[r2SCAN] amorphous InGaZnO4 of low density (5.24 g/cm³), Ga atom (bonded to 5 O; to 4 O without the defect; 2.96 Å from the defect) at interstitial H (charge -1; as a hydroxyl; nearest metals Zn at 2.7 Å, In at 2.7 Å, Ga at 3.0 Å, Ga at 3.1 Å and In at 3.2 Å) (remark: not checked against measurements; a learned potential made the glass; metals trap two of the electrons, and in HSE06 such forms are almost never as stable as charge +1; includes a lasting rearrangement of the glass; without the cell's charged background, about 0.2 eV higher per unit of positive charge; with the core hole its sign may differ): Ga 1s XPS binding energy shift (initial-state approximation) referenced to the mean of all Ga sites in the defect-free film = -0.09 eV, defect-induced initial-state shift in the Ga 1s binding energy of the same atom = 0.07 eV
[r2SCAN] amorphous GaZnO_x (Ga/Zn = 2/1), Ga atom (bonded to 6 O; to 5 O without the defect; 3.81 Å from the defect) at an O vacancy holding one H (charge +1; as H on metal; the missing O was bonded to 2 Ga and 1 Zn; nearest metals Ga at 1.8 Å, Zn at 2.0 Å, Ga at 2.5 Å, Zn at 3.1 Å and Ga at 3.3 Å) (remark: not checked against measurements; a learned potential made the glass; without the cell's charged background, about 0.2 eV higher per unit of positive charge; with the core hole its sign may differ): Ga 1s XPS binding energy shift (initial-state approximation) referenced to the mean of all Ga sites in the defect-free film = -0.02 eV, defect-induced initial-state shift in the Ga 1s binding energy of the same atom = 0.07 eV
[r2SCAN] amorphous InGaO_x (In/Ga = 1/5), Ga atom (bonded to 4 O; 2.48 Å from the defect) at interstitial H (charge +1; as a hydroxyl; nearest metals Ga at 2.4 Å, Ga at 2.5 Å, In at 2.5 Å, Ga at 2.8 Å and Ga at 2.9 Å) (remark: not checked against measurements; a learned potential made the glass; without the cell's charged background, about 0.2 eV higher per unit of positive charge; with the core hole its sign may differ): Ga 1s XPS binding energy shift (initial-state approximation) referenced to the mean of all Ga sites in the defect-free film = 0.17 eV, defect-induced initial-state shift in the Ga 1s binding energy of the same atom = 0.19 eV
[r2SCAN] amorphous In-Ga-Zn-O (In:Ga:Zn = 1:3:2), Ga atom (bonded to 5 O and 1 H; to 4 O without the defect; 1.55 Å from the defect) at an O vacancy holding one H (charge -1; as H on metal; the missing O was bonded to 1 In, 1 Ga and 2 Zn; nearest metals Ga at 1.5 Å, Zn at 1.9 Å, Zn at 2.6 Å, In at 2.7 Å and Ga at 3.6 Å) (remark: not checked against measurements; a learned potential made the glass; it may ionize in a larger cell; metals trap two of the electrons, and in HSE06 such forms are almost never as stable as charge +1; without the cell's charged background, about 0.2 eV higher per unit of positive charge; with the core hole its sign may differ): Ga 1s XPS binding energy shift (initial-state approximation) referenced to the mean of all Ga sites in the defect-free film = -0.33 eV, defect-induced initial-state shift in the Ga 1s binding energy of the same atom = -0.36 eV
[r2SCAN] amorphous Ga-Zn oxide (Ga:Zn = 1:1), Ga atom (bonded to 4 O; 3.99 Å from the defect) at interstitial H (charge +1; as a hydroxyl; nearest metals Ga at 2.4 Å, Ga at 2.4 Å, Ga at 2.9 Å, Ga at 3.1 Å and Ga at 3.7 Å) (remark: not checked against measurements; a learned potential made the glass; without the cell's charged background, about 0.2 eV higher per unit of positive charge; with the core hole its sign may differ): Ga 1s XPS binding energy shift (initial-state approximation) referenced to the mean of all Ga sites in the defect-free film = 0.08 eV, defect-induced initial-state shift in the Ga 1s binding energy of the same atom = 0.07 eV
[r2SCAN] amorphous InGaO_x (In/Ga = 1/1), Ga atom (bonded to 4 O; 2.82 Å from the defect) at interstitial H (charge -1; as a hydroxyl; nearest metals Ga at 2.5 Å, In at 2.7 Å, Ga at 2.8 Å, In at 3.1 Å and Ga at 3.3 Å) (remark: not checked against measurements; a learned potential made the glass; it may ionize in a larger cell; metals trap two of the electrons, and in HSE06 such forms are almost never as stable as charge +1; includes a lasting rearrangement of the glass; without the cell's charged background, about 0.2 eV higher per unit of positive charge; with the core hole its sign may differ): Ga 1s XPS binding energy shift (initial-state approximation) referenced to the mean of all Ga sites in the defect-free film = -0.05 eV, defect-induced initial-state shift in the Ga 1s binding energy of the same atom = 0.01 eV
[r2SCAN] amorphous Ga2O3, Ga atom (bonded to 6 O; 3.31 Å from the defect) at an O vacancy holding one H (charge -1; as H on metal; the missing O was bonded to 3 Ga; nearest metals Ga at 1.1 Å, Ga at 1.6 Å, Ga at 2.5 Å, Ga at 3.1 Å and Ga at 3.4 Å) (remark: not checked against measurements; a learned potential made the glass; metals trap two of the electrons, and in HSE06 such forms are almost never as stable as charge +1; without the cell's charged background, about 0.2 eV higher per unit of positive charge; with the core hole its sign may differ): Ga 1s XPS binding energy shift (initial-state approximation) referenced to the mean of all Ga sites in the defect-free film = -0.34 eV, defect-induced initial-state shift in the Ga 1s binding energy of the same atom = 0.17 eV
[r2SCAN] amorphous In-Ga-Zn-O (In:Ga:Zn = 2:1:1), Ga atom (bonded to 4 O; 3.85 Å from the defect) at interstitial H (charge +1; as a hydroxyl; nearest metals Ga at 2.5 Å, In at 2.7 Å, In at 3.0 Å, In at 3.3 Å and Zn at 3.5 Å) (remark: not checked against measurements; a learned potential made the glass; without the cell's charged background, about 0.2 eV higher per unit of positive charge; with the core hole its sign may differ): Ga 1s XPS binding energy shift (initial-state approximation) referenced to the mean of all Ga sites in the defect-free film = 0.02 eV, defect-induced initial-state shift in the Ga 1s binding energy of the same atom = 0.05 eV